Calculated properties

HSE06 gives an added Si atom (bonded to 3 As at 2.31 to 2.34 Å; 1.4 Å into the In0.5Ga0.5As from the interface) at a Ga dangling bond (backed by three As) with Si in place of the Ga (charge +2; 1.4 Å into the In0.5Ga0.5As from the interface) in a stack of In₀.₅Ga₀.₅As(110) with an overlayer of Al₂O₃ (remark: one small model of the interface; the alloy is an ordered stand-in) a ground-state Si partial charge from intrinsic atomic orbitals of 0.42 e.